DFT results

Compound & System & Functional & Remark & Log10 of the net rate per site in s⁻¹, ignoring competing reactions (150 °C) & Log10 of the net rate per site in s⁻¹, ignoring competing reactions (250 °C) & Log10 of the net rate per site in s⁻¹, ignoring competing reactions (350 °C) \\
\hline
clean (110) surface of tungsten & reaction Mo(NtBu)2(NMe2)2 → Mo(NtBu)(NMe2)2* + NtBu* (Mo(NtBu)2(NMe2)2 = bis(tert-butylimido)bis(dimethylamido)molybdenum) at a full inhibitor layer of acetic acid (bound by AcOH → C2H3O2* + ½ H2; 7.4 per nm²), 1.48 nm² cell, gas at 10 Pa & transition-state theory on r²SCAN+rVV10 & not checked against measurements; a surface atom is drawn up, over an unknown barrier; from a constrained structure, not a true saddle; the final products' energy is unknown; with estimated vibrations & -101.0 & -83.0 & -70.7 \\
clean (0001) surface of ruthenium & reaction Ru(chd)(CO)3 → Ru(chd)(CO)3* (between the inhibitors; Ru(chd)(CO)3 = tricarbonyl(1,3-cyclohexadiene)ruthenium) at a full inhibitor layer of 3-hexyne (bound by hexyne → C6H9* + ½ H2; 3.2 per nm²), less one molecule per cell,, 1.57 nm² cell, gas at 10 Pa & transition-state theory on r²SCAN+rVV10 & not checked against measurements; from a constrained structure, not a true saddle; other bonds change too; the inhibitors move aside, over an unknown barrier; the top may be a constrained point on the way into the layer; with estimated vibrations & -1.3 & -1.8 & -2.0 \\